Computed values

Compound; Space group; System; Functional; Remark; Result
Fe₂PdPt₅; I4/mmm; -; DFT-r2SCAN; not the ground state; net magnetic moment 1.18 μB/atom
HfN₂Sc; P6₃/mmc; neutral nitrogen-site vacancy, relative to the pure elements, supercell of 32 atoms; PET-MAD-S 1.6 (machine-learned potential); -; formation energy 4.16 eV
B₂Fe₂Pd; P4/mbm; -; DFT-PBEsol; -; volume 9.3 Å³/atom
BaH₄I₂O₂; C2/c; -; DD-r²SCANH; -; "computed widest gap near the Fermi level 6.108 eV; computed gap between filled and empty levels 6.108 eV"
AgAlCd₂S₄ (100); I4̄2m; film thickness 11.5 Å; DFT-HSE06; -; electron affinity 4.72 eV
CdAt2; R-3m; sheet, 1 layer; rVV10; doubtful; mean electron effective mass 0.20 m_e
CoCu₂; P6̄m2; -; r²SCAN+rVV10; -; net magnetic moment 0.60 μB/atom
A15 Nb3Pt; Pm-3n; -; PBEsol+U; -; density of states within about 0.4 eV of the Fermi level 1.097 states/eV per atom
AuPtTi (110); I4mm; film thickness 11.8 Å; HISS+SOC; -; work function 4.95 eV
Ag₂As₂CaLi₂; R3̄m; -; DFT-PBEsol; -; computed band gap 0.00 eV
Al₆TaW₄; Amm2; -; EAM (force field); -; volume 17.6 Å³/atom
Pt₈V; I4/mmm; -; AM05; doubtful: it includes the strain energy of another functional's geometry; formation energy -0.28 eV/atom
L21 AlNi₂Sc; -; -; DFT-PBEsol; -; density of states within about 0.4 eV of the Fermi level 0.633 states/eV per atom
BaSr2Zn; C2/m; -; vdW-DF2; -; density of states within about 0.4 eV of the Fermi level 1.063 states/eV per atom
In2HfSiO7; Cm; (010) surface, 13.2 Å film; SevenNet-l3i5+D3(BJ) (machine-learned potential); -; surface energy 1.18 J/m2
BaIn₂Rh (001); Cmcm; film thickness 8.0 Å; DFT-r2SCAN; -; surface energy 0.83 J/m2
FeHf₃Ru₄; P4/mmm; neutral antisite ruthenium on the hafnium sublattice (8-fold site), 32 atoms/cell; DFT-r2SCAN; -; "mean outward shift of the defect site's first shell of neighbours -0.008 Å; largest shift of a host atom 0.090 Å"
Ga4N2PAs; Cm; (010) surface, 5.3 Å film; DFT-HSE06; -; computed band gap 1.58 eV
Ba5Ag; P4/mmm; (110) surface, 8.8 Å film; DFT-HSE06; -; computed band gap 0.00 eV
Cu₂HgS₂Se₂Si; C2; neutral sulfur-site vacancy, relative to the pure elements, supercell of 32 atoms; DFT (LDA); doubtful: it includes the strain energy of another functional's geometry; formation energy 2.43 eV
Pb₃Yb; -; (111) thin film, thickness ≈ 8 Å, Pd substituted for the outermost Pb; HISS; -; work function 3.44 eV
Cd₄MgS₅; R3m; -; DFT-HSE06; -; computed smallest direct gap 2.390 eV
Al₃Ga₂InP₆; P1; -; DFT-HSE06; -; "computed widest gap near the Fermi level 2.280 eV; computed gap between filled and empty levels 2.280 eV"
FeSbSe (010); P2₁/c; film thickness 6.0 Å; DFT-HSE06; -; computed band gap 0.55 eV